Simulation summary

According to r²SCAN, Na3Ti8O16 (Pm) has a density of 4.06 g/cm³, an energy above competing phases of 21 meV/atom, a cohesive energy of 6.27 eV/atom and a states at Fermi level of 0.26 per eV per atom.
At the a search for surface states (r2SCAN) level, pre-perovskite PbTiO3 (I4/m) shows a calculated reach of empty surface states into the gap of 0.09 eV, a calculated reach of filled surface states into the gap of 0.00 eV and a calculated part of the gap that surface states fill of 0.09 eV.
At the r²SCAN level, monoclinic Sr$_{2}$Pd$_{2}$In (C2/c) shows a formation energy of -0.71 eV/atom.
At the the study of a defect (r2SCAN, against HSE06's band edges) level, a chlorine interstitial in orthorhombic Zr$_{3}$O$_{3}$N$_{2}$ (Cmcm) shows a defect's formation energy in mid-gap, under the growth that favours it of 2.04 eV and a mid-gap cost of interstitial Cl from its element of -0.40 eV.
According to r²SCAN, hexagonal RhIr$_{3}$ (P$\bar{6}$m2) has a bulk modulus of 351 GPa.
At the r²SCAN level, Zr5CuBi3 (P63/mcm) shows a bulk modulus of 112 GPa.
According to B3LYP, rhombohedral Cu$_{8}$Al$_{7}$RhO$_{16}$ (R$\bar{3}$m) has a density of 5.25 g/cm³ and an energy above competing phases of 4 meV/atom.
According to HSE, orthorhombic Ca$_{2}$MnN$_{3}$ (Cmce) has a calculated band gap of 1.76 eV.
At the r²SCAN level, the (101) surface of Cd2Zn2Te3Se (C2) shows an ionization potential of 5.60 eV.
According to r2SCAN+U, orthorhombic Sr$_{8}$Y$_{3}$Cu$_{8}$FeNb$_{4}$O$_{32}$ (Imm2) has a density of 5.82 g/cm³ and an energy above competing phases of 38 meV/atom.
At the r²SCAN level, monoclinic Mn$_{8}$Ni$_{9}$Al$_{18}$Sb (C2/m) shows a volume of 13.2 Å³/atom.
At the r²SCAN level, the (010) surface of Cu2HgGeSe3S (Cm) (remark: on the CuSe side of (010), C next to Cu, H to Cu and Se) shows a barrier to splitting gaseous CH4 in r2SCAN of 1.687 eV, a barrier to splitting adsorbed CH4 in r2SCAN of 1.79 eV and a transition-state energy for splitting CH4 in r2SCAN of 1.69 eV.
At the r2SCAN+rVV10 level, triclinic AuVP$_{2}$Se$_{6}$ (P1) (remark: with spin-orbit coupling) shows an energy above competing phases of 34 meV/atom.
According to r²SCAN, orthorhombic Sr$_{3}$Cu$_{2}$Ge$_{3}$ (Cmcm) has a formation energy of -0.51 eV/atom.
At the r²SCAN level, the (701) surface of PrPt2Zn4 (P42/mnm) shows a work function of 3.65 eV.
According to the study of adsorption in BEEF-vdW (on RPBE's structures), the (2 1 1) facet of tetragonal HfNi$_{4}$As$_{2}$ (P4$_{2}$/mnm) has a spread of the adsorption energy of N over BEEF-vdW's ensemble of 0.25 eV.